Computed values

We ran DFT-r2SCAN on an O atom (bonded to 3 Ga; 2.77 Å from the defect) (the higher in coupling of 2 such) at interstitial H (charge -1; as H on metal; nearest metals Ga at 1.6 Å, Ga at 2.5 Å, Ga at 3.0 Å, Ga at 3.2 Å and Ga at 3.3 Å) in am-Ga2O3 (remark: such values missed their lab check; a learned potential made the glass; usually not the lowest form at this charge; includes a lasting rearrangement of the glass) and found that its ¹⁷O quadrupolar coupling constant C_Q is 6.48 MHz and its quadrupolar asymmetry parameter ηQ is 0.42.
We ran DFT-HSE06 on Co_B in BN (boron nitride) (F-43m) (charge +1, spin 1/2, about Cs symmetry, nucleus: B with 4 N at 1.55 to 1.56 Å, 2.65 Å from the atom with the most spin, mean of 2 alike) and found that its CQ(¹¹B) is 0.40 MHz, its electric field gradient asymmetry parameter is 0.47, its site spin magnetisation (Voronoi-cell integration) is 0.007 electrons, its s-orbital spin population in the atom's PAW sphere is 0.001 electrons and its spin-up minus spin-down p occupation in the atom's PAW sphere is 0.004 electrons.
When the reaction O-SiH2(NHtBu)* + iPrOH → O-SiH2(OiPr)* + tBuNH2 (co-reactant's ligand exchange; following O-H* + SiH2(NHtBu)2 → O-SiH2(NHtBu)* + tBuNH2; the grafted Si is bonded to one O of the surface) on α-cristobalite SiO2(101) with 4.9 single silanols per nm² (1.63 nm² cell) is calculated with r2SCAN+rVV10 (remark: this method missed its lab check on barriers; a higher saddle may lie on the way), the activation energy from the adsorbed state is 0.72 eV and the TS energy relative to isolated reactants is -0.20 eV.
When the band of the C-H stretch of CH bonded to two C (4 modes per cell) at the reacting site after the step Si-H* + CoCp2 → Si-C5H5* + CoH(C5H5) on Si(100)-(2×1), with one H on each dimer atom (1.2 nm² cell) is calculated with r2SCAN+rVV10 (remark: the product may have lower forms), the mean length of the bonds involved in the stretch is 1.083 Å and the bond-projected interatomic force constant in Cartesian coordinates is 33.1 eV/Å².
We ran r2SCAN+rVV10 on O2 adsorbed at a fluorinated α-Al2O3(1-102) surface carrying 8.2 singly coordinated and 8.2 bridging F atoms per nm² (coverage 0.82 per nm², intact) (remark: the surface is metastable, as it has a lower form) and found that its shortest nonbonded O···F distance between adsorbate O and surface F is 2.83 Å and its largest change in O–O bond distance upon adsorption is -0.001 Å.
When the decomposition of surface-bound CH3OH to surface-bound CH2OH and H on Rh(211) with 2.8 coadsorbed CH2CHCH2 per nm² (1.07 nm² cell) is calculated with optB88-vdW//rev-vdW-DF2 (remark: the same calculation in rev-vdW-DF2 missed its lab check on clean surfaces' barriers; any barrier to entering the layer is left out), the TS energy vs. gas-phase reactant is 0.15 eV.
We ran DFT-r2SCAN on an In atom (bonded to 5 O at 2.08 to 2.16 Å) in amorphous indium-gallium oxide (2:1 In:Ga) (defect-free, quenched sample 5) (remark: such values missed their lab check, which had only other elements; a learned potential made the glass) and found that its QCC C_Q for In-115 is -61 MHz and its quadrupolar asymmetry parameter ηQ is 0.69.
We ran HISS on the N_Si point defect near the Si4O5N2/Si(001) interface (7.3 Å into the Si from interface 1) (remark: one site in one model; the same calculation in HSE06 missed its lab check) and found that its (+1/0) charge transition level above the Si VBM is 0.25 eV and its (0/-1) charge transition level above the Si VBM is 1.23 eV.
We ran ωB97M-V without VV10//ωB97X-D3(BJ) on gaseous Se(NHMe)(NEtMe) (name: (ethylmethylamido)(methylamido)selenium) and found that its total dipole moment is 2.03 D.
We ran PBEsol on r2SCAN geometries on silicon diffusion by exchange with a vacancy in V2N (divanadium nitride) (P-31m) (on V's site, paired with a vacancy of V) (remark: not checked against measurements; activation energies built on it missed their lab check) and found that its Em along [001] is 2.60 eV, its upper bound on the migration barrier for three-dimensional diffusion is 2.89 eV and its maximum saddle-point energy of the dopant-moving jumps, with the lowest dopant–vacancy pair as zero is 2.49 eV.
We ran PBEsol on rescaled r2SCAN geometries on the V_N–He complex in titanium aluminum nitride (TiAlN2) (I41/amd) (remark: not checked against measurements) and found that its log10 of the vacancy concentration per host atom required to trap 50% of the He at 100 °C is -21.6, its log10 of the vacancy concentration per host atom required to trap 50% of the He at 400 °C is -12.3 and its log10 of the vacancy concentration per host atom required to trap 50% of the He at 800 °C is -8.0.
When an O atom (bonded to 1 In, 1 Ga and 2 Zn; 2.93 Å from the defect) at an O vacancy holding one H (charge -1; as H on metal; the missing O was bonded to 1 Ga and 3 Zn; nearest metals Zn at 1.7 Å, Ga at 2.1 Å, Zn at 2.5 Å, Zn at 2.8 Å and In at 2.8 Å) in amorphous In-Ga-Zn-O (In:Ga:Zn = 2:1:2) is calculated with DFT-r2SCAN (remark: not checked against measurements; a learned potential made the glass; it may ionize in a larger cell; metals trap two of the electrons, and in HSE06 such forms are almost never as stable as charge +1; without the cell's charged background, about 0.2 eV higher per unit of positive charge; with the core hole its sign may differ), the initial-state contribution to the O 1s binding energy shift from the average over O atoms in the defect-free film is -0.20 eV and the O 1s BE shift (initial state only, same atom, defective minus pristine) is 0.29 eV.